{"formula": "CdHgPCl", "sg": "Pmm2", "case": "-1.2% biaxial strain in the (010) plane", "xc": "HSE06@PBE", "calculated electronic band gap [eV]": 1.6}